Calculated properties

At the PBEsol (partly with r2SCAN force constants) + T-matrix level, an interstitial aluminum atom (Al$_{\mathrm{i}}$) in 4H-SiC in P6$_{3}$mc (4H host, defect charge +3) (remark: not checked against measurements; the defect's scattering is probably a little low; a charged defect's resonance can depend on the cell's size) shows a lowest resonant phonon-scattering frequency (sharp or broad, from the scattering phase shifts) of 8.3 THz.

According to HSE06 (partly with r2SCAN force constants) + T-matrix, a zirconium-for-germanium substitution (ZrGe) in zinc-blende Ge$_{0.5}$Si$_{0.5}$ (ordered cell, q = 0, Zr relaxed off-site) (remark: not checked against measurements; from a small supercell, whose images affect the defect strongly; the real, disordered material conducts heat much less well) has a lowest resonant phonon-scattering frequency (sharp or broad, from the scattering phase shifts) of 2.4 THz.

According to r2SCAN + T-matrix, Be on In's site in zinc-blende InAs in F-43m (charge -1) (remark: not checked against measurements; the defect's scattering is probably a little low; a charged defect's resonance can depend on the cell's size; the host's gap nearly or wholly closes in this functional) has a lowest resonant phonon-scattering frequency (sharp or broad, from the scattering phase shifts) of 2.6 THz.